Computed values

According to TM, a thin film exposing the (110) face of CdPd (roughly 11 Å in thickness, outermost Cd sites occupied by Hg) (remark: doubtful) has an average DOS within approximately ±0.2 eV of the Fermi level of 0.452 states/eV per atom. According to optPBE-vdW, YMg6Ca2 in P6/mmm (remark: doubtful) has an average DOS within approximately ±0.2 eV of the Fermi level of 0.861 states/eV per atom.